Simulation summary

The etch step (*O)2SiF2 + HF(g) → (*O)SiF3 + *OH (HF breaking the Si-O back bond, with a neighbouring group of the surface as the proton's relay; once the site has reacted with 1 HF) on OH-covered amorphous SiO2 (4.1 nm⁻²) (starting geometry around one Si atom: Si-F bonds of 1.57 and 1.58 Å, Si-O bonds of 1.59 and 1.61 Å, in a cell of 1.45 nm²) was studied in r2SCAN+rVV10 (remark: one patch of a glass that a learned potential made; one site of one small amorphous model; the surface is metastable, as it has a lower form), where its length of the newly formed Si-F bond in the product equals 1.57 Å, its length of the new O-H bond in the product (shorter of two) equals 0.96 Å and its length of the new O-H bond in the product (longer of two) equals 0.96 Å.